DFT results

Crystal & Space group & Case & Theory & Remark & Result \\
\hline
BaIrPdO6 & P312 & (0001)-plane biaxial strain: -2.4% & BLYP & - & density of electronic states g(E) within roughly 0.2 eV on either side of the Fermi level 0.292 states/eV per atom; spin polarization near the Fermi level 21.87 %; highest spin moment of any atom 1.337 μB \\
ordered Cd0.6Mg0.4S0.2Te0.8 & R3m & - & HSE06 & - & calculated minimum direct band gap 1.307 eV \\
BiCrF6 & R-3 & - & PBEsol+U & - & cell volume per atom 14.1 Å³/atom \\
orthorhombic CsPbBr3 & - & -2.4% strain applied along the [100] axis & r2SCANh+SOC & - & calculated minimum direct band gap 3.388 eV \\
ordered Al0.75Ga0.25As0.5Sb0.5 & C2 & - & HSE06 & - & ΔHf -0.41 eV per atom \\
TiMoC & P31m & - & r2SCAN & - & density of electronic states g(E) within roughly 0.2 eV on either side of the Fermi level 0.596 states/eV per atom \\
ordered Mo0.625W0.375 & Cmmm & - & rSCAN & - & density of electronic states g(E) within roughly 0.2 eV on either side of the Fermi level 0.455 states/eV per atom \\
BaBiSbO6 & P312 & - & WC & - & me* 0.44 mₑ \\
HfAu2 & I4/mmm & - & TPSS & - & density of electronic states g(E) within roughly 0.2 eV on either side of the Fermi level 0.506 states/eV per atom; avg. Fermi velocity vF 2.919 10⁵ m/s \\
ordered Nb0.875Ta0.125 & I4/mmm & - & PET-MAD-S 1.6 (machine-learned potential) & without LO-TO splitting & maximum zone-center phonon frequency (no LO-TO splitting) 190 cm-1 \\
Cu2SiS2Se & Imm2 & - & PET-MAD-S 1.6 (machine-learned potential) & without LO-TO splitting & maximum zone-center phonon frequency (no LO-TO splitting) 523 cm-1 \\
Mg2LaCdP3 & P6_3/mmc & constrained to the Mg2LaZnP3 lattice & HSE06 & - & calculated electronic band gap 0.52 eV \\